Computed values

melt-quenched amorphous zirconium hafnium lanthanum oxide (Zr0.63Hf0.32La0.05O1.975) by r2SCAN+rVV10 (remark: a learned potential made the glass; this method failed its lab check; its conductivities tend to be low) => Allen-Feldman thermal conductivity at 300 K 0.929 W m⁻¹ K⁻¹, thermal diffusivity at 300 K 0.370 mm²/s
melt-quenched amorphous Zn-Ge-O (cation ratio Zn:Ge = 80:20) by r2SCAN+rVV10 (remark: a learned potential made the glass; this method failed its lab check; its conductivities tend to be low) => Allen-Feldman thermal conductivity at 300 K 0.699 W m⁻¹ K⁻¹, thermal diffusivity at 300 K 0.270 mm²/s
melt-quenched amorphous Na22.6O55.4Si22 by r2SCAN+rVV10 (remark: a learned potential made the glass; this method failed its lab check; its conductivities tend to be low) => Allen-Feldman thermal conductivity at 300 K 0.725 W m⁻¹ K⁻¹, thermal diffusivity at 300 K 0.355 mm²/s
melt-quenched amorphous lanthanum hafnium lead oxide (La0.5Hf0.4Pb0.1O1.65) by r2SCAN+rVV10 (remark: a learned potential made the glass; this method failed its lab check; its conductivities tend to be low) => Allen-Feldman thermal conductivity at 300 K 0.704 W m⁻¹ K⁻¹, thermal diffusivity at 300 K 0.318 mm²/s
melt-quenched amorphous S-As-Ge (31 at.% As and 31 at.% Ge, balance S) by r2SCAN+rVV10 (remark: a learned potential made the glass; this method failed its lab check; its conductivities tend to be low) => Allen-Feldman thermal conductivity at 300 K 0.215 W m⁻¹ K⁻¹, thermal diffusivity at 300 K 0.142 mm²/s
melt-quenched amorphous Se-Ge-Sn (16 at.% Ge and 12 at.% Sn, balance Se) by r2SCAN+rVV10 (remark: a learned potential made the glass; this method failed its lab check; its conductivities tend to be low) => Allen-Feldman thermal conductivity at 300 K 0.135 W m⁻¹ K⁻¹, thermal diffusivity at 300 K 0.107 mm²/s
amorphous La88Al12 oxide by r2SCAN+rVV10 (remark: a learned potential made the glass; this method failed its lab check; its conductivities tend to be low) => Allen-Feldman thermal conductivity at 300 K 0.718 W m⁻¹ K⁻¹, thermal diffusivity at 300 K 0.342 mm²/s
melt-quenched amorphous (Ti0.83Zr0.17)O2 by r2SCAN+rVV10 (remark: a learned potential made the glass; this method failed its lab check; its conductivities tend to be low) => Allen-Feldman thermal conductivity at 300 K 1.22 W m⁻¹ K⁻¹, thermal diffusivity at 300 K 0.452 mm²/s
melt-quenched amorphous Si26.1Al13.5O36.2N24.2 by r2SCAN+rVV10 (remark: a learned potential made the glass; this method failed its lab check; its conductivities tend to be low) => Allen-Feldman thermal conductivity at 300 K 1.17 W m⁻¹ K⁻¹, thermal diffusivity at 300 K 0.560 mm²/s
melt-quenched amorphous zirconium tantalum oxide (Zr0.67Ta0.33O2.165) by r2SCAN+rVV10 (remark: a learned potential made the glass; this method failed its lab check; its conductivities tend to be low) => Allen-Feldman thermal conductivity at 300 K 0.916 W m⁻¹ K⁻¹, thermal diffusivity at 300 K 0.373 mm²/s
melt-quenched amorphous Te-Se-As (34 at.% Se and 26 at.% As, balance Te) by r2SCAN+rVV10 (remark: a learned potential made the glass; this method failed its lab check; its conductivities tend to be low) => Allen-Feldman thermal conductivity at 300 K 0.135 W m⁻¹ K⁻¹, thermal diffusivity at 300 K 0.109 mm²/s
amorphous Si92Mg8 oxynitride with 17% N by r2SCAN+rVV10 (remark: a learned potential made the glass; this method failed its lab check; its conductivities tend to be low) => Allen-Feldman thermal conductivity at 300 K 0.971 W m⁻¹ K⁻¹, thermal diffusivity at 300 K 0.537 mm²/s